Simulation summary

* KSbO2 [C2/c]: PET-MAD-S 1.6 (machine-learned potential) volume 18.6 Å³/atom
* MgSnO2 [I4mm]: r²SCAN+D3(BJ) volume 16.7 Å³/atom
* MgTaCo2 [P4/mmm]: r²SCAN+SOC magnetic moment 0.33 μB/atom
* ZrSn2S6 [R-3]: rVV10 formation energy -0.82 eV/atom
* Cs3RbNi2O4 [Amm2]: DFT (PBEsol) magnetic moment 0.40 μB/atom
* Sc3ZnGa3Ge2 [P-62m]: DFT (PBEsol) (remark: without LO-TO splitting) highest zone-center phonon 246 cm-1
* Sn4PbSe5 [I4/m], at 8 GPa: DFT (PBEsol) volume 23.9 Å³/atom
* MoIr3 [P63/mmc]: AM05 (remark: doubtful) density of states within about 0.2 eV of the Fermi level 0.640 states/eV per atom
* BeCd4Se3Te2 [Imm2], P = 2 GPa: DFT (r2SCAN) (remark: without LO-TO splitting) highest zone-center phonon 450 cm-1
* TaNiGa [F-43m], (001) biaxial strain, ε = +2%: MS-PBEl computed smallest direct gap 0.172 eV
* GaAl3P2As2 [Pmm2], P = 1.5 GPa: GFN1-xTB (tight binding) volume 21.4 Å³/atom
* InGa3P4 [Pm], P = 1.5 GPa: GFN1-xTB (tight binding) lowest optical phonon at the zone centre (negative if imaginary) 49.99 cm⁻¹
* Rb2AuI [P4/mmm]: BEEF-vdW hole mass (harmonic mean over directions) 0.527 m_e, shear modulus (Hill average) 6.71 GPa, Young's modulus (Hill average) 16.85 GPa, elastic constant C11 24.98 GPa, elastic constant C12 4.82 GPa
* TiPTe [Immm]: WC computed band gap 0.00 eV
* Sn3InN [Pm-3m]: MACE-MPA-0 (machine-learned potential) lowest optical phonon at the zone centre (negative if imaginary) -319.2 cm⁻¹
* BaMgC2O6 [R-3]: hybrid DFT (HSE06) electron effective mass 0.93 m_e